DFT (LDA) predicts that D019 Fe$_3$Ge(0001) surface (4.2 Å thick film) (remark: doubtful: it includes the strain energy of another functional's geometry) has a specific surface energy of 2.08 J/m2.

optB86b-vdW gives a neutral Al-on-Cu antisite (AlCu) in intermetallic CuAl$_3$ [#123] (32-atom supercell) (remark: doubtful) a DOS within ~0.4 eV of E$_F$ of 0.347 states/eV per atom.

DFT-PBE predicts that the (101) surface plane of yttrium cobalt boride YCo$_2$B$_2$ [#139] (6.6 Å thick film) has a DOS within ~0.2 eV of E$_F$ of 0.485 states/eV per atom.

r2SCAN+D3(BJ) predicts that a two-dimensional structure of hafnium titanium sulfide Hf$_2$TiS$_6$ [#12] (2 layers thick) has a valence band maximum below the vacuum level of 6.49 eV.

PBE+D3(BJ) predicts that neutral interstitial Mg (Mg$_{\mathrm{i}}$) in ordered Mg$_{0.25}$Zn$_{0.75}$O [#38] (relative to the pure elements, supercell of 32 atoms) (remark: doubtful: it includes the strain energy of another functional's geometry) has a defect formation enthalpy ΔH$_f$ of -0.18 eV.

DFT-PBE gives ordered Sn$_{0.25}$Si$_{0.75}$(11-20) surface [#156] (film thickness: 8.0 Å, termination: H) an electron affinity of 3.22 eV.

PW91 gives the (11-20) surface of Al2NP [P3m1] (5.2 Å film) a valence band maximum below the vacuum level of 5.30 eV.

PET-OMat-S (machine-learned potential) gives intermetallic BaGa$_4$Sn [#156] a formation enthalpy of -0.26 eV atom⁻¹.

revTPSS predicts that Bi at the Sn position (BiSn) in ordered Si$_{0.5}$Ge$_{0.25}$Sn$_{0.25}$ [#156] (with 25% bismuth) has a DOS within ~0.4 eV of E$_F$ of 0.211 states/eV per atom.

optB88-vdW predicts that the (111) surface of W3Ni [Pm-3m] (11.2 Å film) has an E$_{vac}$ − E$_F$ of 5.26 eV.

DFT-PBEsol predicts that wurtzite HgS(11-20) surface (8.3 Å thick film) has an electron affinity of 4.76 eV.

DFT (LDA) predicts that a neutral Te-on-Mo antisite (TeMo) in ordered W$_{0.5}$Mo$_{0.5}$Te$_2$ [#51] (24-atom supercell) (remark: doubtful) has a total magnetization of the cell of 0.196 Bohr magnetons and a max. atomic spin moment m$_s$ of 0.092 Bohr magnetons.

DFT-PBE gives GaAlAsSb(11-20) surface [#156] (6.3 Å thick film) a valence band maximum below the vacuum level of 5.05 eV.

DFT (LDA) gives intermetallic CoNi$_3$(0001) surface [#194] (6.0 Å thick film) (remark: doubtful: it includes the strain energy of another functional's geometry) a specific surface energy of 2.79 J/m2.

DFT (LDA) predicts that alpha-cristobalite SiO$_2$ (remark: doubtful: it includes the strain energy of another functional's geometry) has a formation enthalpy of -3.03 eV atom⁻¹. In the lab, it shows a formation enthalpy of -909.5 kJ/mol, or -3.142 eV/atom (α-cristobalite, 298 K).

DFT-PBE predicts that a neutral Al-site vacancy (VAl) in indium aluminum oxide InAlO$_3$ [#12] (30-atom supercell) has a computed widest gap in the density of states around E$_F$ of 1.976 eV and a computed E$_{LUMO}$ − E$_{HOMO}$ of 0.038 eV.